First-principles data

ZrC (Fm-3m), Ag in solid solution, rich limits from the elemental reference phases or the onset of spontaneous vacancy formation, neglecting secondary compound phases | PBEsol on r2SCAN geometries (remark: not checked against measurements) | activation energy for interstitial diffusion at equilibrium under Zr-rich conditions, referenced to the most stable site 6.44 eV | activation energy for interstitial diffusion at equilibrium under C-rich conditions, referenced to the most stable site 5.47 eV